Formula & Symmetry & Method & Log moment slope with log volume & Hydrostatic bulk modulus [GPa] \\
\hline
Rh$_3$Sn & I4/mmm & r2SCAN meta-GGA & 2.27 & 221 \\
Zr$_3$Co$_8$Pt & R3m & r2SCAN meta-GGA & 1.05 & 175 \\
Sc6Mg2C & Fm-3m & r2SCAN meta-GGA & 3.03 & 62.6 \\
MnRu2 & C2/m & r2SCAN meta-GGA & 1.26 & 207 \\
VFeB & P-62m & r2SCAN meta-GGA & 3.86 & 248 \\
Sc$_3$Mn$_2$RhSi$_3$ & Amm2 & r2SCAN meta-GGA & 0.84 & 111 \\
Ag3NiSb3S8 & R-3m & r2SCAN meta-GGA & 0.09 & 70.7 \\
HfCrAl4 & Pmma & r2SCAN meta-GGA & 2.29 & 103 \\
Fe2Co & Cmmm & r2SCAN meta-GGA & 0.49 & 193 \\
Zr$_6$CrAs$_2$ & P-62m & r2SCAN meta-GGA & 2.34 & 110 \\
Sc$_3$Mn$_8$Al & P1 & r2SCAN meta-GGA & 1.03 & 60.8 \\
Cr$_5$Fe & Cmmm & r2SCAN meta-GGA & 1.81 & 120 \\